Computed values

- YAu2GaAl (space group P4/nmm), +0.8% biaxial strain in the (001) plane: r²SCAN lattice constant a 4.312 Å, lattice constant c 10.54 Å, density 9.817 g/cm³, mean distance to the nearest neighbour 2.667 Å, shortest distance from Y to its first shell of neighbours 3.259 Å, longest distance from Y to its first shell of neighbours 3.445 Å
- ZrTaW₂C₄ (space group C2/m, No. 12), pressure: 1.5 GPa: r²SCAN lattice constant a 10.41 Å, lattice constant b 3.145 Å, lattice constant c 5.511 Å, density 12.83 g/cm³, mean distance to the nearest neighbour 2.178 Å, shortest distance from Ta to its first shell of neighbours 2.199 Å
- NTe (space group Cmcm): r2SCAN+rVV10 lattice constant a 3.360 Å, lattice constant b 10.63 Å, lattice constant c 4.217 Å, density 6.247 g/cm³, mean distance to the nearest neighbour 1.980 Å
- ZnAuAg₃ (space group Cm, No. 8): r²SCAN lattice constant a 8.915 Å, lattice constant b 12.49 Å, lattice constant c 6.243 Å, density 11.65 g/cm³, mean distance to the nearest neighbour 2.752 Å, β of the conventional cell 133.9 °